Simulation summary

amorphous InGaZnO4 (cooled at 270 K/ps), O atom (bonded to 2 In and 1 Zn; 2.88 Å from the defect) at an O vacancy (charge 0; the missing O was bonded to 2 In and 1 Ga; nearest metals In at 1.7 Å, In at 1.8 Å, Ga at 2.4 Å, Ga at 3.5 Å and In at 3.7 Å); r²SCAN (remark: not checked against measurements; a learned potential made the glass; includes a lasting rearrangement of the glass; with the core hole its sign may differ); O 1s binding energy shift in the initial-state approximation, relative to the O mean in the pristine film -0.32 eV; O 1s binding energy shift without final-state effects, relative to the same atom in the absence of the defect 0.07 eV
CaF2-type nickel disilicide, Cr incorporated on the Ni sublattice; GGA-PBEsol (remark: not checked against measurements); change in defect formation energy at -1.5% volumetric strain under hydrostatic deformation -40 meV; change in defect formation energy at +1.5% volumetric strain under hydrostatic deformation 39 meV; E_f(ε) − E_f(0) for biaxial strain ε = -2% in the (001) plane 43 meV; E_f(ε) − E_f(0) for biaxial strain ε = +2% in the (001) plane 92 meV; change in defect formation energy at -1% strain under uniaxial stress along [100] 4 meV; change in defect formation energy at +1% strain under uniaxial stress along [100] 12 meV
reaction HCOOH* → HCO* + OH* on Ru(0001) precovered with 1.3 (EtCp) per nm², supercell area of 1.59 nm²; harmonic transition-state theory on optB88-vdW//rev-vdW-DF2 (remark: the same calculation in rev-vdW-DF2 missed its lab check on clean surfaces' barriers; any barrier to entering the layer is left out); log10 of the reactive sticking coefficient at 300 °C, neglecting site blocking by the layer 0.0
amorphous indium gallium zinc oxide with an atomic ratio of In:Ga:Zn = 2:1:1, O atom (bonded to 2 In and 1 Ga; 2.65 Å from the defect) at an O vacancy holding two H (charge 0; as two H on metals; the missing O was bonded to 3 In and 1 Zn; nearest metals In at 2.0 Å, In at 2.2 Å, In at 2.3 Å, Zn at 3.1 Å and Ga at 3.6 Å); HSE06 on r2SCAN geometries (remark: such values missed their lab check; a learned potential made the glass); nuclear quadrupole coupling constant C_Q of ¹⁷O 5.20 MHz